Crystal & Space group & Case & Functional & Calculated band gap [eV] \\
\hline
TiMoCo$_4$ & F$\bar{4}$3m, #216 & - & SCAN & 0.00 \\
Al$_2$SeS & - & atomically thin sheet & HSE06 & 2.87 \\